Calculated properties

With r²SCAN+D3(BJ), we obtain for ZrSn2S5Se in P3m1, No. 156 (+1.6% biaxial strain in the (0001) plane) a strain normal to the (0001) plane of -1.081 %.
With PBEsol, we obtain for CaAu2InS4 in I-42m, No. 121 a lowest optical phonon at the zone centre (negative if imaginary) of -27.62 cm⁻¹.
With r2SCAN, we obtain for tetragonal PtS (-1.5% uniaxial strain along [100], other dimensions held) (remark: without LO-TO splitting) a highest zone-center phonon of 482 cm⁻¹.
Calculations on In2Al4P3Sb3 in P3m1, No. 156 (on the lattice of In2Ga4P3Sb3) with PET-OMAD-S (machine-learned potential) yield a lowest optical phonon at the zone centre (negative if imaginary) of 30.22 cm⁻¹.
Calculations on InGaAsSb in Pmm2, No. 25 (-4.5% uniaxial strain along [100]) with r2SCAN (remark: without LO-TO splitting) yield a highest zone-center phonon of 245 cm⁻¹.
With r2SCAN, we obtain for TaV2C3 in P-6m2, No. 187 (remark: doubtful) a volume of 10 Å³ per atom.
With HISS, we obtain for Ag2Sc2SSe3 in C2 a volume of 27 Å³ per atom.
With HSE06, we obtain for HfAgIn in P63/mmc, No. 194 a density of states within about 0.2 eV of the Fermi level of 0.525 states/eV per atom.
With TM, we obtain for HgScOSe in C2/m, No. 12 a hole mass (harmonic mean over directions) of 0.633 m_e.
With SevenNet-0 (machine-learned potential), we obtain for Ga2Al2P3Sb in P3m1 a bulk modulus of 69 GPa.
With TPSS, we obtain for YSF in P4/nmm (remark: doubtful: it includes the strain energy of another functional's geometry) a formation energy of -2.7 eV per atom.
Calculations on Hg3SeTe2 in I-4m2 (-2.25% uniaxial strain along [100]) with PBEsol yield a volume of 32 Å³ per atom.